{"compound": "MnZnSi2O6", "space_group": "C2/c", "system": "neutral manganese vacancy (V_Mn), Mn-rich", "method": "r2SCAN+U", "E_f [eV]": 4.55}
{"compound": "Magnéli phase V6O11", "system": "neutral vanadium vacancy (Vac_V), V-rich", "method": "r2SCAN+U", "E_f [eV]": 4.18}
{"compound": "Rb2CdSnTe4", "space_group": "I-42m", "system": "neutral Sn vacancy, Sn-rich", "method": "r2SCAN+rVV10", "E_f [eV]": 2.63}
{"compound": "perovskite strontium metagermanate", "system": "neutral oxygen vacancy (V_O), O-rich", "method": "r2SCAN", "E_f [eV]": 3.39}
{"compound": "AgBiTe2", "space_group": "R-3m", "system": "neutral Ag vacancy, Ag-rich", "method": "r2SCAN+rVV10", "E_f [eV]": 0.13}
{"compound": "Bi3AsSe3", "space_group": "P2_1/m", "system": "neutral selenium vacancy (V_Se), Se-rich", "method": "r2SCAN", "E_f [eV]": 1.46}
{"compound": "GaPdSc", "space_group": "Pnma", "system": "neutral gallium vacancy (V_Ga), Ga-rich", "method": "r2SCAN", "E_f [eV]": 2.09}
{"compound": "spinel zinc manganese oxide", "system": "neutral manganese vacancy (V_Mn), Mn-rich", "method": "r2SCAN+U", "E_f [eV]": 5.51}
{"compound": "freieslebenite (PbAgSbS3)", "system": "neutral sulfur vacancy (V_S), S-rich", "method": "r2SCAN", "E_f [eV]": 1.53}
{"compound": "MnSiO3", "space_group": "C2/c", "system": "neutral O vacancy, O-rich", "method": "r2SCAN", "E_f [eV]": 5.51}
{"compound": "Hf4ScN4", "space_group": "I4/m", "system": "neutral nitrogen vacancy (V_N), N-rich", "method": "r2SCAN", "E_f [eV]": 3.95}
{"compound": "Pd3Si", "space_group": "Pnma", "system": "neutral Pd vacancy, Pd-rich", "method": "r2SCAN", "E_f [eV]": 1.50}
{"compound": "Zr4AlN2", "space_group": "P63/mmc", "system": "neutral N vacancy, N-rich", "method": "r2SCAN", "E_f [eV]": 4.43}
{"compound": "gallium orthoborate", "space_group": "P3_121", "system": "neutral oxygen vacancy (V_O), O-rich", "method": "HSE06", "E_f [eV]": 4.86}
{"compound": "Zn2Cd2TeSe3", "space_group": "C2", "system": "neutral cadmium vacancy (V_Cd), Cd-rich", "method": "r2SCAN+rVV10", "E_f [eV]": 3.19}
{"compound": "LiBeN", "space_group": "P21/c", "system": "neutral N vacancy, N-rich", "method": "r2SCAN", "E_f [eV]": 5.15}